HSE06 (partly with r2SCAN force constants) + T-matrix and Boltzmann transport gives substitutional Fe on the C site in 4H-SiC (4H polytype, quasi-cubic (k) C site, charge state +1, 1 unpaired electron, Fe relaxed off-site into an interstitial-beside-vacancy configuration, no free-carrier scattering, 1×10²⁰ cm⁻³, direction-averaged) (remark: the same calculation in r2SCAN missed its lab check on dopants that give free carriers; leaves out scattering by the defect's spin or reorientation; may not be converged in the phonon mesh; from a small supercell, whose images affect the defect strongly) a lattice thermal conductivity at room temperature with defect scattering from the mass difference only of 252 W m⁻¹ K⁻¹.